DFT results

Task: estimate the DFT-r2SCAN result for Sc substituting for Al at the Al3Sc(111)/N-terminated WC-type TaN(0001) coincidence interface (single antisite per 0.87 nm², domain-matched 1:4 in surface cells, rotated 0°, residual strain of -1.6% and -1.6% in the TaN) (remark: not checked against measurements; an idealized interface, with no sites tried inside the TaN; the conductor would break within itself first; the fracture surfaces are metastable).
Answer: free-surface segregation energy from a substitutional site in bulk Al3Sc (negative if bound) (antisite atom on the TaN fracture surface) -4.62 eV